Calculated properties

* half a monolayer of O in threefold-hollow sites on Mo(110), 2×1, band of the in-plane vibration of H bonded to three Mo (the lower in wavenumber of 2 such; one mode per cell) at the reacting site after the step NH3 → NH2* + H* (NH3 dissociates at a bond to H), 1.1 nm² cell: r2SCAN+rVV10 (remark: such values missed their lab check in r2SCAN+rVV10; the product may have lower forms) ν̃_harm 706 cm^-1, harmonic frequency ω of the deuterated analog (D for H) 501 cm^-1
* bare α-Al2O3(0001), intact adsorbed HNEtMe, coverage 0.73 per nm²: r2SCAN on r2SCAN+rVV10 geometries E_vac(with adsorbate) − E_vac(without adsorbate) -0.70 eV
* a-InGaZnO (In:Ga:Zn = 4:1:1), In atom (bonded to 6 O; 3.14 Å from the defect) at an O vacancy (charge +2; the missing O was bonded to 2 In and 1 Zn; nearest metals In at 2.3 Å, Zn at 2.4 Å, In at 2.6 Å, Zn at 2.9 Å and In at 3.1 Å): HSE06 on r2SCAN geometries (remark: such values missed their lab check, which had only other elements; a learned potential made the glass) ¹¹⁵In nuclear quadrupole coupling constant (C_Q) 141 MHz
* zinc-blende InP (F4̄3m, No. 216), Mg_In–V_P complex, charge +1, spin 1/2, about C3v symmetry, nucleus: P with 4 In at 2.55 to 2.56 Å, 6.29 Å from the atom with the most spin, mean of 3 alike: PBEsol on HSE06 geometries (remark: this charge is never the stable one; the isotropic part lacks core polarization; in a test radical the isotropic part was over 25% off the all-electron value) ³¹P Fermi contact hyperfine constant 12.0 MHz, ³¹P dipolar HFC A_dip (A∥ = A_iso + 2A_dip) 3.33 MHz
* hydroxylated α-cristobalite SiO₂(101) (single silanols, 4.9 OH/nm²), C atom (in C13H17O4Zr; bonded to H, 2 C and Zr; C-C 1.41 to 1.42 Å, C-Zr 2.52 Å; one of 4 alike) of the adsorbed product of the step O-Zr(MeCp)2(OMe)* + O3 → O-Zr(MeCp)(OMe)(MeCpO3)* (earlier: Zr(MeCp)2Me(OMe) binds at O-H and loses Me as CH4), coverage 0.61 per nm²: r2SCAN ΔSCF on r2SCAN+rVV10 geometries (remark: its lab check passed, but had no case like this; the product may have lower forms) C 1s core ionization energy (relative to the vacuum level of the surface with no adsorbate, calibrated using one experimental peak) 290.56 eV
* amorphous In-Ga-O with In:Ga = 3:1, In atom (bonded to 6 O; 3.86 Å from the defect) at an O vacancy with one H 2.3 Å away (charge -1; as H on metal; the missing O was bonded to 3 In; the metals nearest to the vacant site are In at 1.3 Å, In at 2.0 Å, In at 2.5 Å, In at 3.7 Å and In at 3.8 Å): r2SCAN (remark: such values missed their lab check, which had only other elements; a learned potential made the glass; the structure isn't a minimum in HSE06; it may ionize in a larger cell; metals trap two of the electrons, and in HSE06 such forms are almost never as stable as charge +1) ¹¹⁵In nuclear quadrupole coupling constant (C_Q) 134 MHz, EFG tensor asymmetry 0.51
* Si(100) 2×1 with both atoms of every dimer bearing one Cl, etch step (*Si)2(*SiCl)SiCl + Cl(g) → (*Si)(*SiCl)SiCl2 + *Si• (Cl• breaking the Si-Si back bond; biaxially strained by +2%), 1.23 nm² cell: r2SCAN+rVV10 (remark: not checked against measurements; without the halogen atom's spin-orbit coupling) pre-reaction adsorption energy, negative for a bound state -0.30 eV, energy of reaction, separated reactants to product -1.55 eV
* gas-phase oxidative addition Mo(EtCp)2 + CH3CH2I → Mo(C2H5)(EtCp)2I: transition-state theory with Eckart tunneling on r2SCAN-D4//ωB97X-D3(BJ) (remark: the same calculation in ωB97M-V missed its lab check on rates; needs a change of spin, so may be far slower; may be far slower at low pressure; a path in another spin may be far faster; backside and radical paths weren't searched) log10 of the singlet-channel high-pressure limiting rate coefficient in cm³ molecule⁻¹ s⁻¹ at 100 °C -22.4, log10 of the singlet-channel high-pressure limiting rate coefficient in cm³ molecule⁻¹ s⁻¹ at 200 °C -21.3, log10 of the singlet-channel high-pressure limiting rate coefficient in cm³ molecule⁻¹ s⁻¹ at 300 °C -20.5, log10 of the singlet-channel high-pressure limiting rate coefficient in cm³ molecule⁻¹ s⁻¹ at 400 °C -20.0
* AlN(0001) slab with three F adatoms per four first-layer Al atoms, surface F atom (bonded to Al, and to W of the adsorbate; level with the adsorbate-free surface's top heavy atom) beside intact adsorbed WF6, coverage 1.00 per nm²: HSE06 ΔSCF on r2SCAN+rVV10 geometries (remark: its lab check passed, but had no case like this; the slab has an unscreened polarization field; the slab's own field lowers the top's lines by roughly 0.55 eV against the substrate's; a bond of the surface opens) F 1s core ionization energy (relative to the vacuum level of the surface with no adsorbate, calibrated using one experimental peak) 693.46 eV
* acid hydrolysis of the Si–O bond in the SiGe cluster model Si(GeH₃)₃-OH by aqueous H₃O⁺, 3 further explicit waters, etchant at 1 mol/L, associative path: ωB97M-V/SMD//B3LYP-D4 (remark: this method missed its lab check; probably too high, as the hydronium must stay beside the bond) gas-phase electronic energy component of the Gibbs free energy of activation at 25 °C -30.5 kJ mol⁻¹, continuum solvation component of the Gibbs free energy barrier at 25 °C 25.6 kJ mol⁻¹, zero-point component ΔE_ZPE of the Gibbs activation energy at 25 °C 11.0 kJ mol⁻¹, thermal correction to ΔH‡ at 25 °C (ZPE not included) 0.3 kJ mol⁻¹, entropic contribution (−TΔS‡) to the Gibbs free energy of activation at 25 °C 55.4 kJ mol⁻¹
* formation of SiCl₃* and Cl* from SiCl₄* on the Ni/Si-terminated NiSi(111) slab with PF₃ preadsorbed at a surface density of 2.6 nm⁻², 1.16 nm² cell: rev-vdW-DF2 r(Si···Cl) of the scissile bond in the transition structure 2.11 Å, magnitude of the imaginary frequency at the transition state in the rigid-slab approximation 102 cm^-1, q_ads(TS), net Bader charge -0.19 e, zero-point energy correction to the forward activation energy -0.02 eV
* β-Ga2O3 (C2/m), Fe on Ga's site next to interstitial H, charge 0, spin 2, on the Ga site with 6 O at a mean 2.00 Å, about C1 symmetry, nucleus: O with 1 H at 0.99 Å, 2 Ga at 1.90 to 2.07 Å and 1 Fe at 2.30 Å, 2.3 Å from the atom with the most spin: DD-PBE0 on HSE06 geometries isotropic ¹⁷O hyperfine constant A_iso -10.2 MHz, ¹⁷O anisotropic hfi parameter (A∥ − a)/2 -1.43 MHz, e²qQ/h for ¹⁷O 5.50 MHz, spin-up minus spin-down electron count in the atom's Voronoi cell 0.024 electrons
* cleavage of SiH₂I₂* into SiHI₂* and H* on CsCl-structured RuSi(110) with Ru/Si termination and 12.3 preadsorbed O per nm², 0.97 nm² cell: rev-vdW-DF2 (remark: this method missed its lab check on clean surfaces' barriers; the layer has a lower arrangement that the search missed; the surface itself rearranges; counts from the reactant's rearranged layer; the search may have missed a lower arrangement of the layer; may include a further rebuilding of the surface; it binds differently on the clean surface; the clean surface's value is doubtful) coverage-induced shift of the transition-state energy from its clean-surface value, both relative to the gas phase 1.98 eV
* bixbyite In₂O₃ (Ia3̄, No. 206), N_O–Si_In complex, charge +4, C1 symmetry, local vibrational mode: the 6th highest of 6 found about its light atoms: r2SCAN (remark: the defect has a further local mode, which wasn't calculated; may lie within the host's longitudinal optical band) fractional contribution of the defect's nitrogen atom to the kinetic energy of the mode 0.32, normalized kinetic energy distribution (KED) weight in the mode for a neighboring O atom 1.49 Å away from the defect's N 0.21, fractional contribution of the defect's silicon atom to the kinetic energy of the mode 0.17, kinetic energy distribution (KED) fraction for one oxygen atom in the vicinity of the defect 0.06, normalized kinetic energy distribution (KED) weight in the mode for a neighboring O atom 1.65 Å away from the defect's Si 0.04, angle between ⟨111⟩ and the displacement of the defect N atom 13 °
* a regular Si-O bond near the interface of SiO2 on Si(001), 0.7 Å into the amorphous SiO2 from interface 1, total charge 0, reaction: among the atoms of Si-O + HCl, a step that breaks Cl-H and forms Si-Cl and O-H: HSE06 (remark: one path at one site in one model; not checked against measurements) EFS − EIS 1.48 eV
* dissociation of adsorbed SiH₃N(CH₃)₂ to adsorbed N(CH₃)₂ and SiH₃ on Si-terminated HfSi(210) (lattice constants b < c < a): rev-vdW-DF2 (remark: not checked against measurements) ΔE_rxn (species adsorbed separately) 0.16 eV
* clean (0001) surface of cobalt, intact adsorbed MgCp2, coverage 1.19 per nm²: r2SCAN on r2SCAN+rVV10 geometries (remark: partly dissociated, with a bond stretched by over 18%; at best metastable, as a reacted form is lower) work function of the adsorbate-covered surface 3.59 eV
* a-Al₂O₃ on a-InGaZnO₄, Ga atom (bonded to 3 O at 1.77 to 1.86 Å and 1 N at 2.10 Å; bonded to the added N; 4.2 Å into the amorphous InGaZnO4 from the interface) at an O vacancy with added N (charge +5; 3.5 Å into the amorphous InGaZnO4 from the interface) in a stack: HSE06 ΔSCF (remark: atoms' shifts narrowly missed their lab check; one small model of the interface; includes a wider rearrangement of the stack; an unsure alignment; atoms move off their sites; the defect has rebonded away from its first site) Ga 2p core-level shift relative to the same atom in the defect-free structure 1.16 eV
* HfB₂ (P6/mmm, No. 191), point defect Al_Hf, rich limits set by the pure elements or spontaneous vacancies, ignoring other compounds: RPBE on r2SCAN geometries (remark: not checked against measurements; may not be converged with the cell's size) heat of solution of bulk aluminum at the Hf-rich limit 3.39 eV, heat of solution of bulk aluminum at the B-rich limit 0.46 eV
* unsupported 6-cation-layer (100) slab cleaved from ferroelectric o-ZrO₂ (Pca21), polar axis c, 1×2 cell, bare, doped with 1 Ba for Zr and 1 O vacancy per 51 Å² cell, dopants in the middle layers: r2SCAN+rVV10 (remark: not checked against measurements) solution energy per barium atom from rock-salt BaO, releasing monoclinic ZrO₂ 1.516 eV per Ba, vacuum-level step change abs(ΔE_vac(doped) − ΔE_vac(undoped)) 0.82 eV
* BaZrO₃ (perovskite, 8 f.u.) with Al-for-Zr substitution (×2) and O vacancy (×1), lowest arrangement found, stress-free, space group Amm2, pseudocubic axes a ≤ b ≤ c, single domain at 0 K and fixed strain: r2SCAN+rVV10 with PBEsol's Born charges and ε∞ (remark: this method missed its lab check; its symmetry isn't settled) minimum principal static relative permittivity 35.9, intermediate principal value of the static permittivity tensor 36.1, max. principal static k-value 43.7
* reaction Hf(MeCp)(NH)* → Hf(MeCp)N* + H* on Hf/N-terminated HfN(100): harmonic transition-state theory on rev-vdW-DF2 (remark: this method missed its lab check on barriers; the barrier may be too low, as DFT didn't follow the whole path) log10 of the forward rate constant in s⁻¹ at 200 °C 3.1, log10 of the forward rate constant in s⁻¹ at 300 °C 4.8, log10 of the forward rate constant in s⁻¹ at 400 °C 5.9, log10 of the reverse reaction rate per site in s⁻¹ at unit coverages and 300 °C 8.5
* wurtzite GaN (P63mc), Na on Ga's site, charge -1, Cs but nearly C3v symmetry, local vibrational mode: the highest of 8, mostly of atoms other than the defect's Na: r2SCAN (remark: may lie within the host's longitudinal optical band) KE(N)/KE(mode) for N at 2.19 Å from defect Na (higher ratio of 2 such atoms) 0.43, KE(N)/KE(mode) for N at 2.19 Å from defect Na (lower ratio of 2 such atoms) 0.33
* ScF3(100) at its fivefold site, reaction Sc(OiPr)* + F* + iPrOH(g) → Sc(OiPr)2* + HF(g) at a top Sc atom (originally bonded to 5 F), 1.62 nm² cell: ωB97M-V//r2SCAN+rVV10 (remark: not checked against measurements; a state may be metastable; includes a rearrangement of the surface) reaction energy for uptake of the ligand 0.41 eV